Computed values

We ran PBEsol on a (10-11) surface slab of IrRh₂In₄ (thickness t ≈ 8 Å (ordered-cell indices), Al substitution at the outermost In sites) and found that its mean NN distance is 2.525 Å, its distance between the outermost atomic planes is 5.969 Å and its nearest-neighbour distance from a substitution site to the rest of the slab is 2.398 Å. When the (110) surface of Pt10GeSi4 in C2/m (10.7 Å film) is calculated with r²SCAN, the mean NN distance is 2.398 Å, the film thickness t from the outermost nuclear positions is 9.655 Å and the shortest interatomic distance d_min is 2.319 Å. When the LaMoO₄ (010) surface in #15 (5.7 Å thick film) is calculated with r²SCAN, the mean NN distance is 1.909 Å, the film thickness t from the outermost nuclear positions is 4.752 Å and the shortest interatomic distance d_min is 1.794 Å. We ran r²SCAN on the Mg₃PtPd₂ (110) surface in #123 (12.7 Å thick film) and found that its mean NN distance is 2.692 Å, its film thickness t from the outermost nuclear positions is 11.02 Å and its shortest interatomic distance d_min is 2.622 Å. We ran PBEsol on a (100) film of Ba2As (about 10 Å thick, with Sr for the outermost Ba) and found that its mean NN distance is 3.273 Å, its distance between the outermost atomic planes is 9.204 Å and its nearest-neighbour distance from a substitution site to the rest of the slab is 3.505 Å. We ran r²SCAN on the Nb₄AuSiC₂ (11-20) surface in #187 (6.3 Å thick film) and found that its mean NN distance is 2.226 Å, its film thickness t from the outermost nuclear positions is 4.958 Å and its shortest interatomic distance d_min is 2.024 Å. When a (100) surface slab of SrScHfPt₂ (thickness ≈ 9 Å, Ir substituted for the outermost Pt) is calculated with PBEsol, the mean NN distance is 2.694 Å, the distance between the outermost atomic planes is 6.832 Å and the nearest-neighbour distance from a substitution site to the rest of the slab is 2.464 Å. When a (001) surface slab of Mg₃PdIn (thickness t ≈ 9 Å (ordered-cell indices), Al substitution at the outermost In sites) is calculated with PBEsol, the mean NN distance is 2.620 Å, the distance between the outermost atomic planes is 6.666 Å and the nearest-neighbour distance from a substitution site to the rest of the slab is 2.503 Å. We ran PBEsol on a (001) surface slab of Au₂Cu₃ (thickness ≈ 15 Å, Pd substituted for the outermost Au) and found that its mean NN distance is 2.536 Å, its distance between the outermost atomic planes is 12.36 Å and its nearest-neighbour distance from a substitution site to the rest of the slab is 2.546 Å. We ran r²SCAN on the MgVN₂ (10-10) surface in #166 (5.0 Å thick film) and found that its mean NN distance is 1.861 Å, its film thickness t from the outermost nuclear positions is 5.679 Å and its shortest interatomic distance d_min is 1.666 Å. When a (010) surface slab of Hf₃Pd₂NiGaAl₂ (t_film ≈ 12 Å, surface ∥ parent {10-10}_hex, Pt replacing the outermost Pd) is calculated with PBEsol, the mean NN distance is 2.587 Å, the distance between the outermost atomic planes is 10.56 Å and the nearest-neighbour distance from a substitution site to the rest of the slab is 2.640 Å. When a two-dimensional crystal of WMo₂ReSe₈ in #6 (3L) is calculated with r2SCAN+D3(BJ), the mean NN distance is 2.515 Å, the distance between the outermost atomic planes is 16.23 Å and the mean interlayer spacing ⟨d⟩ is 6.454 Å. When the CoNiAs (010) surface in #62 (3.5 Å thick film) is calculated with r²SCAN, the mean NN distance is 2.337 Å, the film thickness t from the outermost nuclear positions is 2.356 Å and the shortest interatomic distance d_min is 2.328 Å. We ran HSE06 on the (001) surface of HfS2 in Fd-3m (7.7 Å film) and found that its mean NN distance is 2.469 Å, its film thickness t from the outermost nuclear positions is 5.572 Å and its shortest interatomic distance d_min is 2.430 Å. We ran r²SCAN on the Ti₆RhCu (100) surface in #139 (10.6 Å thick film) and found that its mean NN distance is 2.627 Å, its film thickness t from the outermost nuclear positions is 8.610 Å and its shortest interatomic distance d_min is 2.511 Å. We ran r²SCAN on the Sr₆PtBi₂ (10-10) surface in #189 (15.2 Å thick film) and found that its mean NN distance is 3.285 Å, its film thickness t from the outermost nuclear positions is 14.10 Å and its shortest interatomic distance d_min is 3.140 Å. When the Hf₅TaFe₄ (101) surface in #123 (9.2 Å thick film) is calculated with r²SCAN, the mean NN distance is 2.611 Å, the film thickness t from the outermost nuclear positions is 8.277 Å and the shortest interatomic distance d_min is 2.460 Å. When a two-dimensional crystal of Hf₂VS₄Se₂ in #12 (1 ML) is calculated with r2SCAN+D3(BJ), the mean NN distance is 2.475 Å, the distance between the outermost atomic planes is 3.165 Å, the a-axis length is 3.606 Å and the unit-cell parameter b is 18.49 Å. We ran PBEsol on the Co₅Pd (110) surface in #123 (5.4 Å thick film) and found that its mean NN distance is 2.402 Å, its film thickness t from the outermost nuclear positions is 3.941 Å and its shortest interatomic distance d_min is 2.336 Å. We ran HSE06 on the MnGa₂O₄ (010) surface in #12 (4.5 Å thick film) (remark: not the ground state) and found that its mean NN distance is 1.847 Å, its film thickness t from the outermost nuclear positions is 3.231 Å and its shortest interatomic distance d_min is 1.755 Å. When the (10-10) surface of MoVC2 in P-3m1 (5.0 Å film) is calculated with r²SCAN, the mean NN distance is 2.027 Å, the film thickness t from the outermost nuclear positions is 3.609 Å and the shortest interatomic distance d_min is 1.967 Å. When the ScPd₅Ag₂ (100) surface in #139 (6.0 Å thick film) is calculated with r²SCAN, the mean NN distance is 2.739 Å, the film thickness t from the outermost nuclear positions is 4.160 Å and the shortest interatomic distance d_min is 2.685 Å. We ran r²SCAN on the GaB₄As₅ (100) surface in #44 (6.9 Å thick film) and found that its mean NN distance is 2.076 Å, its film thickness t from the outermost nuclear positions is 5.874 Å and its shortest interatomic distance d_min is 2.013 Å. We ran r²SCAN on the Co₂Ni₂Cu₃ (10-11) surface in #166 (8.5 Å thick film) and found that its mean NN distance is 2.437 Å, its film thickness t from the outermost nuclear positions is 7.884 Å and its shortest interatomic distance d_min is 2.371 Å. We ran rVV10 on a two-dimensional crystal of PVS₄ in #12 (2L) and found that its mean NN distance is 2.136 Å, its distance between the outermost atomic planes is 10.06 Å and its mean interlayer spacing ⟨d⟩ is 6.291 Å. We ran r²SCAN on the (001) surface of Mo2VO6 in P42/mnm (8.3 Å film) (remark: doubtful) and found that its mean NN distance is 1.901 Å. When the (101) surface of PdNi2Al3 in P4/mmm (11.1 Å film) is calculated with r²SCAN, the mean NN distance is 2.459 Å, the film thickness t from the outermost nuclear positions is 9.950 Å and the shortest interatomic distance d_min is 2.349 Å. We ran r²SCAN on the HfPd₂In (110) surface in #123 (9.5 Å thick film) and found that its mean NN distance is 2.736 Å, its film thickness t from the outermost nuclear positions is 7.434 Å and its shortest interatomic distance d_min is 2.666 Å. We ran r²SCAN on the Zr₂Ta₃Ge₄ (010) surface in #14 (3.5 Å thick film) and found that its mean NN distance is 2.618 Å, its film thickness t from the outermost nuclear positions is 2.918 Å and its shortest interatomic distance d_min is 2.528 Å. When the (11-20) surface of RaSnF6 in R-3 (11.3 Å film) is calculated with PBEsol, the mean NN distance is 2.083 Å, the film thickness t from the outermost nuclear positions is 10.40 Å and the shortest interatomic distance d_min is 1.963 Å. When a (001) film of PaCl4 (about 8 Å thick, with I for the outermost Cl) is calculated with PBEsol, the mean NN distance is 2.666 Å, the distance between the outermost atomic planes is 7.502 Å and the nearest-neighbour distance from a substitution site to the rest of the slab is 2.945 Å. When the MgFe₆Ge₄ (0001) surface in #166 (13.0 Å thick film) is calculated with r²SCAN, the mean NN distance is 2.532 Å, the film thickness t from the outermost nuclear positions is 12.22 Å and the shortest interatomic distance d_min is 2.482 Å.